- Cr3Cs2Te6 (C2/m): r2SCAN rigidity modulus 13 GPa, elastic modulus 34 GPa
- La6Ga11NbO28 (C2): r2SCAN rigidity modulus 42 GPa, elastic modulus 115 GPa
- BiAcLi (P-6m2): PBEsol rigidity modulus 33 GPa, elastic modulus 80 GPa
- Cr2Hf2C3 (C2/m): r2SCAN rigidity modulus 144.5 GPa, elastic modulus 346 GPa